Simulation summary

- non-crystalline ZrSiO4, reaction Si-O + H2 → Si-H + H-O of one molecule with one Si-O bond, for one 1.59 Å Si–O bond chosen for a low-energy transition state, attacked Si bonded to 4 O, leaving O bonded to 1 Si and 1 Zr with a bond angle of 126°: r2SCAN+rVV10 (remark: this method missed its lab check on reaction energies; a learned potential made the glass; other bonds change too; the search is unsure in glasses with a metal; the attacked bond doesn't fully break) G(products) − G(reactants) at 25 °C with each gas at 1 bar 1.65 eV, G(products) − G(reactants) at 400 °C with each gas at 1 bar 2.16 eV, G(products) − G(reactants) at 900 °C with each gas at 1 bar 2.84 eV
- the reactant complex of the gas-phase protolysis Ta(CH3O)(CH3)3Cl + CH3OH → Ta(CH3O)2(CH3)3 + HCl, singlet: PBE0-D3(BJ)//ωB97X-D3(BJ) (remark: not checked against measurements) relative enthalpy at 298 K (vs. separated reactants) -21.9 kJ/mol
- reaction Cu(dmap)2* + H* → Cu(dmap)* + Hdmap* on Al-terminated θ-CuAl2(001), Hdmap: 1-dimethylamino-2-propanol, dmap: 1-dimethylamino-2-propoxide: harmonic transition-state theory on RPBE//rev-vdW-DF2 (remark: a bond is so stretched that an adsorbate may be little more than its pieces) log10 of the forward rate constant in site⁻¹ s⁻¹ at 200 °C and unit coverages -0.1, log10 of the forward rate constant in site⁻¹ s⁻¹ at 300 °C and unit coverages 2.2, log10 of the forward rate constant in site⁻¹ s⁻¹ at 400 °C and unit coverages 3.8
- F(ads) on the Rh (100) facet, 1.7 F/nm², most stable site: rev-vdW-DF2 lowest of the three vibrational frequencies of F (host atoms fixed) 60 cm-1, F vibrational frequency (second highest of three modes, frozen lattice) 203 cm-1, frozen-host frequency of the hardest of the three vibrational modes of the fluorine atom 354 cm-1
- aluminium nitride, Sc-on-Al substitution paired with a Zr-on-Al substitution, charge 0, spin 1/2, about C1 symmetry, nucleus: Al with 4 N at 1.88 to 1.89 Å, 5.31 Å from the atom with the most spin: r2SCAN on HSE06 geometries ²⁷Al nuclear quadrupole coupling constant (NQCC) 1.61 MHz, net spin within the atom's Voronoi cell 0.005 electrons
- one Mo atom on free-standing pristine monolayer 1T-PtSe2: HSE06+rVV10 on r2SCAN+rVV10 geometries (remark: the same calculation in r2SCAN+rVV10 missed its lab check; may not be converged; at its deepest site the atom has taken the place of one Pt, which it pushed off) Eb at the lowest-energy site, relative to the free atom (positive = bound) 3.55 eV
- Be-doped rock-salt MgO (4 Be replacing Mg in 16 formula units), one SQS, (111) film clamped to the TiN lattice, space group P1, pseudocubic axes a ≤ b ≤ c: DFT (LDA) (remark: not checked against measurements; for one orientation of the dopants; the film keeps a shear from its dopants' order; includes local shifts around the defects) point-charge polarization with formal ionic charges 51.7 μC/cm²
- amorphous 1:3:6 indium-gallium-zinc oxide, Zn atom (with a share of the trapped electrons; neighbours O at 1.94, 1.99 and 2.01 Å; nearest metal In at 2.61 Å; 2.53 Å from the defect) at an O vacancy holding one H (charge -1; as H on metal; the missing O was bonded to 1 Ga and 2 Zn; nearest metals Ga at 1.8 Å, Zn at 1.9 Å, Zn at 2.5 Å, Ga at 2.9 Å and Zn at 3.4 Å): LAK ΔSCF on r2SCAN geometries (remark: not checked against measurements; a learned potential made the glass; it may ionize in a larger cell; metals trap two of the electrons, and in HSE06 such forms are almost never as stable as charge +1; without the cell's charged background, about 0.2 eV higher per unit of positive charge) core-electron binding energy shift ΔCEBE of Zn 2p from the Zn mean in the defect-free film -0.30 eV
- α-cristobalite SiO2(101) with a surface Cl concentration of 4.9 × 10¹⁴ atoms/cm², etch step (*O)3SiCl + HCl(g) → (*O)2SiCl2 + *OH (HCl breaking the Si-O back bond), lateral cell size: 1.63 nm²: r2SCAN+rVV10 (remark: so low a frequency is only rough) lower bound on the magnitude of the TS imaginary frequency 54 cm-1
- NH2 adsorbed on Si(100)-(2×1), with one Br on each dimer atom, coverage 0.85 per nm², reacted: its N on 2 Si, inserted into a surface bond, and in the surface 1 Si-Si bond opened: r2SCAN+rVV10 (remark: not checked against measurements; electrons probably enter the slab's conduction band, so it's sensitive to the cell and method; other products may be lower) ΔE_ads, reactive, from the gas phase (exothermic < 0) -2.13 eV
- SiH3Cl* → SiH3* + Cl* on Co/Si-terminated CoSi(100) with 4.3 preadsorbed PF3 per nm², periodic surface cell of 1.17 square nanometres: RPBE//rev-vdW-DF2 (remark: not checked against measurements; it may split as it lands) reaction energy E_rxn, non-interacting separate adsorbates 0.06 eV
- fluorinated monoclinic HfO2(-111) with a surface F density of 18.3 × 10¹⁴ cm⁻², surface Hf atom (bonded to 4 F and 4 O; 2.2 Å below the adsorbate-free surface's top heavy atom) beside reacted AlHMe2 (split into CH3Al (on F) and CH4 (with no bond to the surface)), areal coverage of 0.76 per square nanometer: PBEsol ΔSCF on r2SCAN+rVV10 geometries (remark: its lab check passed, but had no case like this; the surface is metastable, as it has a lower form; other products may be lower; less sure, as electrons probably drifted into a level that the hole pulls down; less sure for a transition metal in a compound) Hf 4f7/2 binding energy shift relative to the substrate peak 1.03 eV
- N-adsorbed NiSi(010) (0.9 atoms/nm² on the bare surface, Pnma setting with b shortest), in-plane supercell area: 1.13 nm2: rev-vdW-DF2//r2SCAN+rVV10 (remark: a rebuilt layer, which a real surface needn't reach; the starting surface has a lower form) Φ 4.99 eV, work function shift with respect to the unmodified surface 0.12 eV
- planar-constrained hexagonal h-GaN with 12.5% of the cations replaced by Li and 12.5% by Ta, no applied stress, one SQS realization with cell contents Ga36Li6Ta6N48: r2SCAN+rVV10 (remark: not checked against measurements) total energy difference with respect to the wurtzite phase 196.9 meV per formula unit
- O vacancy with added N near the amorphous Al2O3/amorphous InGaZnO4 interface, 0.6 Å deep in a-Al2O3, measured from interface 1: DFT-HSE06 (remark: one site in one model; the passivant doesn't stay bonded at the defect; its depth differs with its charge) net spin moment of the cell at charge +5 0.00 μ_B, shortest bond length of the N atom, to O, charge state +5 1.233 Å, atomic charge of N in the intrinsic atomic orbital basis, charge state +5 0.34 e
- an extra Ta atom in amorphous W36Si14N50, relaxed from the largest voids, mean over sites: RPBE on r2SCAN geometries (remark: the same calculation in r2SCAN missed its lab check; a learned potential made the glass; other atoms move most in some hops; the glass settled further at some sites; single hops understate the barrier to diffusion) minimum single-hop barrier 1.71 eV, E_sol at the TS of the minimum-barrier hop (vs. bulk Ta) 0.79 eV